Computed values

Crystal	Space group	Method	Cs–neighbour distance averaged over the 6 closest atoms [Å]
Cs2ThPbS4	P2/m	DFT (r2SCAN)	3.536
Cs4Au2HCl	P2/m	hybrid DFT (HSE06)	3.565
CsK2Au3Br6	C2/m	DFT (PBEsol)	3.604